Hf3Ti2SnB8 [P-6m2]
functional: r²SCAN
phonon-limited resistivity at 300 K: 10.2 μΩ cm

CsBaP [Pbcn]
functional: r²SCAN+rVV10
shear modulus: 11 GPa
Young's modulus: 29 GPa